With DFT (r2SCAN), we obtain for P_Se (5-fold site) in BaSe3 (Cmcm) (1 out of 24) an energy of substitution of 1.6 eV.
With DFT (PBEsol), we obtain for neutral V_Ta in α-CTa2 (27-site supercell, μ_Ta at the Ta-rich limit) an energy of formation of 5.4 eV.
Calculations on Se_Br in a sheet of LaBrI2 (1 out of 8) with PBEsol+D3(BJ) yield an electron affinity (EA) of 5.7 eV.
With DFT (LDA), we obtain for MgCe (Pm-3m) (remark: doubtful) a net spin moment of 0.2 Bohr magnetons per atom.